First-principles data

formula; space group; case; method; remark; result
TiNbC₂; P6̄m2; -; PBEsol; -; "mass per unit volume 5.533 g/cm3; mean nearest-neighbor separation 2.096 Å; a 3.631 Å; lattice constant c 4.331 Å; mean distance between the niobium site and the 4 closest atoms 2.114 Å"
Pd₂Ag₂Al; I4/mmm; [100]–[001] shear strain: +1.5%; r2SCAN; without LO-TO splitting; highest-frequency Γ mode without LO–TO splitting 333 cm-1
BaYZn₂Ge₂; P3̄m1; -; HSE06; doubtful: it includes the strain energy of another functional's geometry; enthalpy of formation -0.62 eV atom⁻¹
Ag₂CuSbS₄; I4̄2m; -; r2SCAN; without LO-TO splitting; highest-frequency Γ mode without LO–TO splitting 327 cm-1